DFT results

Q: What does r²SCAN on r²SCAN+rVV10 geometries give for an F atom (bonded to N, and to Hf of the surface) of intact adsorbed NF3 on bare monoclinic HfO2(001) (coverage 0.95 per nm²) (remark: the surface is metastable, as it has a lower form; at best metastable, as a reacted form is lower; less sure, as electrons probably drifted into a level that the hole pulls down)?
A: The Bader charge of F (with the core hole, counting its charge) is 0.08 e and the adsorbate's gain of Bader electrons with the core hole (which overstates the charge transfer) is 0.33.